compound & space group & system & functional & remark & result \\
\hline
gas-phase reaction ZnMe(iPr) → ZnHMe + propene & - & - & PBE0-D3(BJ) & not checked against measurements & heat of reaction at 298 K (ΔH, negative if exothermic) 91.7 kJ/mol; reaction entropy at a temperature of 298 K and a pressure of 1 bar 144 J/(mol K) \\
C2H4 on CH3C/Ir(111) at a precoverage of 3.9 CH3C/nm² & - & cell cross-section 1.03 nm^2 & rev-vdW-DF2 & this method missed its lab check on clean surfaces & adsorption energy, with more negative values meaning stronger binding -1.14 eV; change in E_ads with respect to the pristine surface (positive = less strongly bound) 0.25 eV \\
Si(100)-(2×1):H with one H per dimer atom & - & reaction Si-H* + GeCl4 → Si-GeCl3* + HCl, simulation cell cross-section 1.18 nm² & optB88-vdW//r2SCAN+rVV10 & not checked against measurements; other bonds change too & E(adsorbed products) − E(separated reactants) -0.62 eV; reaction energy to the fully separated products, referenced to the separated reactants -0.42 eV; desorption energy E_des of the gas-phase product 0.20 eV \\
GaN(10-10) (clean surface) & - & surface Ga atom (bonded to 3 N, and to N of the adsorbate; 0.1 Å below the adsorbate-free surface's top heavy atom) beside reacted SiMe3(NMe2) (split into C4H12NSi (on Ga and N) and CH3 (on Ga)), adsorbed at a surface density of 1.01 × 10¹⁴ per cm² & HSE06 ΔSCF on r2SCAN+rVV10 geometries & its lab check passed, but had no case like this; its calibration, in a metal, may not carry over; other products may be lower & Ga 2p3/2 XPS binding energy referred to the vacuum level of the surface before adsorption and calibrated to a single measured peak 1121.71 eV \\
fluorosilicate glass (SiOF) with 7% F (modelled as Si36F8O68) & - & one HCl molecule, at one cell's bottleneck, in a ring of 11 Si and 11 O atoms, centred 2.2 Å from the nearest atom of the undisturbed glass, closest contact H to F 2.31 Å, at the transition state & r2SCAN+rVV10 & the glass is a bond-switching model & net molecular charge (Bader) 0.01 e; internuclear distance of the molecule's bond 1.281 Å; displacement of the most displaced atom of the amorphous host 0.84 Å; glass strain energy 0.54 eV \\
loss of one H atom from adsorbed CH3OH to the Rh(111) surface, leaving CH2OH* and H*, at a chlorine precoverage of 6.0 atoms per nm² & - & cell cross-section 1.01 nm^2 & optB88-vdW//rev-vdW-DF2 & not checked against measurements & reaction energy for separately adsorbed reactants and products 0.27 eV \\
cubic Ru & Fm-3m, no. 225 & cleavage along the (100) plane, interlayer spacing 1.89 Å at the cleavage plane & r2SCAN & r2SCAN probably overstates the clean faces' magnetism & cleavage stress σ at an opening of 1.4 Å (unrelaxed) 26.3 GPa; cleavage stress σ at an opening of 1.9 Å (unrelaxed) 14.5 GPa; cleavage stress σ at an opening of 2.6 Å (unrelaxed) 5.75 GPa; cleavage stress σ at an opening of 3.6 Å (unrelaxed) 1.45 GPa \\
a bilayer of H-WSTe (S-W-Te from the bottom) on MoSe2 in AbA BcB stacking & - & sites lettered from the bottom, anions in capitals, strained to a common lattice & HSE06 on r2SCAN+rVV10 geometries & not checked against measurements & calculated E_gap 1.14 eV \\